{"compound": "chromium molybdenum carbide (CrMoC2)", "space_group": "P-6m2", "method": "WC", "DOS near E_F (about ±0.2 eV) [states/eV per atom]": 0.270, "mean Fermi velocity ⟨v_F⟩ [10⁵ m/s]": 4.212}